Simulation summary

Q: What does revTPSS give for ScTaMo2 (space group P2/m) (remark: doubtful: it includes the strain energy of another functional's geometry)?
A: The E_f is 0.12 eV per atom.

Task: estimate the DFT (LDA) result for zincblende AlP (space group #216).
Answer: E_f -0.64 eV per atom
As measured, it has a formation enthalpy of -39.8 kcal/mol (298 K).

Q: What does DFT (LDA) give for CaTaCo5Ni5 (space group #35)?
A: The E_f is 0.05 eV per atom.

Task: estimate the DFT (r2SCAN) result for TiVSi2 (space group #47).
Answer: E_f -0.41 eV per atom

Task: estimate the DFT-PBE result for SrSnS3 (space group #194).
Answer: E_f -0.90 eV per atom

Task: estimate the PET-OMat-S (machine-learned potential) result for YCuAl (space group #189).
Answer: E_f -0.46 eV per atom

Task: estimate the DFT (r2SCAN) result for Zr3MoSi4 (space group Pm) (remark: doubtful: it includes the strain energy of another functional's geometry).
Answer: E_f -0.74 eV per atom

Q: What does DFT (r2SCAN) give for W2MoS9 (space group #164)?
A: The E_f is -0.05 eV per atom.